Simulation summary

optB88-vdW//rev-vdW-DF2 predicts that Zn(C2H5)2 adsorbed on Mo(110) precovered with 2.3 acac per nm² (1.75 nm² cell, acac: acetylacetonate) (remark: the same calculation in rev-vdW-DF2 missed its lab check on clean surfaces; it may split as it lands; an adsorbed state may be short-lived; the layer has a lower arrangement that the search missed; the clean surface's cell may differ in width) has a change in adsorption energy relative to the clean surface (positive = weaker binding) of 0.50 eV.

rev-vdW-DF2 predicts that SiH3SiH2 adsorbed on Ru(0001) with an Cl precoverage of 5.9 nm⁻² (1.02 nm² surface supercell) (remark: this method missed its lab check on clean surfaces; an adsorbate has partly split; an adsorbed state may be short-lived) has a change in adsorption energy relative to the clean surface (positive = weaker binding) of 1.78 eV.